Computed values

Within r²SCAN, a B atom occupying a C lattice site (B_{C}) (site 1 of 2) in Ta2HfC3 (Immm, orthorhombic) (under -1.5% of biaxial strain in the (001) plane ({110} on the underlying cubic axes), 1 in 15) is found to have a near-Fermi-level density of states (DOS, window half-width ≈ 0.4 eV) of 0.255 states/eV per atom. AlInCu2O4 (C2/m, monoclinic) was studied in SevenNet-0 (machine-learned potential), where its atomic volume equals 12.3 A^3/atom. Within SCAN, a Sb atom occupying a Sn lattice site (Sb_{Sn}) in ordered Sn0.25Si0.25Ge0.5 (P3m1, trigonal) (1 in 9) is found to have a near-Fermi-level density of states (DOS, window half-width ≈ 0.4 eV) of 0.119 states/eV per atom. A neutral Nb vacancy (V_{Nb}) in ferroelectric NbLiO3 (R3c, rhombohedral) (40-atom cell) was studied in GGA-PBE, where its net magnetic moment of the simulation cell (spin only) equals 5 Bohr magnetons and its maximum atom-resolved spin moment equals 0.822 Bohr magnetons.